Q: What does r2SCAN give for K2GeBr6 (P4/mnc) (on the lattice of K2SnBr6)?
A: The computed bandgap energy is 1.40 eV.

Q: What does PBEsol give for N2O3Zr3 (Cmc2_1) (+2.25% biaxial strain in the (001) plane, other dimensions held)?
A: The computed bandgap energy is 2.71 eV.

Task: estimate the r2SCAN result for A15 SiV3 (+1.5% biaxial strain in the (001) plane).
Answer: computed bandgap energy 0.00 eV
In the lab, unstrained SiV3 (Pm-3n) shows a band gap of 0 eV (a metal, no gap).

Q: What does LDA give for GeSb3Te7Y (P3m1)?
A: The computed bandgap energy is 0.39 eV.

Task: estimate the HSE06@PBE result for Ge2In2O5 (P-3m1).
Answer: computed bandgap energy 1.07 eV

Q: What does HSE06@PBE give for ordered Cd0.5Hg0.5CS3 (R-3)?
A: The computed bandgap energy is 0.97 eV.

Q: What does B3LYP give for ilmenite NaSbO3 (R-3)?
A: The computed bandgap energy is 4.91 eV.
Experimentally, it has a band gap of 3.6 eV (ilmenite).

Q: What does HSE06 give for In3GaTe2Se2 (F222) (-1% uniaxial strain along [001])?
A: The computed bandgap energy is 0.46 eV.

Task: estimate the r2SCAN result for O8PbSiZr2 (I-4m2).
Answer: computed bandgap energy 2.57 eV

Q: What does r2SCAN give for AuPt3 (Pm-3m)?
A: The computed bandgap energy is 0.00 eV.

Q: What does LDA give for CoMo2Ni (Pmmm)?
A: The computed bandgap energy is 0.00 eV.

Q: What does HSEsol give for BeS3SeZn3 (P3m1)?
A: The computed bandgap energy is 3.08 eV.

Task: estimate the GW (G0W0 from PBE) result for AlN (Fm-3m).
Answer: computed bandgap energy 6.07 eV
In the lab, AlN (wurtzite, P63mc) shows a band gap of 6.2 eV (298 K).

Task: estimate the HSEsol result for YAlO3 (R-3c).
Answer: computed bandgap energy 6.73 eV

Task: estimate the r2SCAN result for AlAuMg (F-43m) (on the lattice of LuAuAl).
Answer: computed bandgap energy 0.00 eV

Q: What does PBE0@PBE give for ordered Mg0.25Cd0.25Zn0.5O (Pm) (+3% shear strain between [100] and [010])?
A: The computed bandgap energy is 3.05 eV.